Simulation summary

- interstitial O at the asymmetric 52.2° grain boundary (3 -4 0)/(2 -11 10) (Σ75) in bcc Mo, site ranked 88 of 142 from the most stable by a learned potential, 0.67 solute atoms per nm²: RPBE (remark: not checked against measurements) segregation energy vs. lowest-energy bulk site in Mo (E$_{seg}$ < 0: bound) -0.93 eV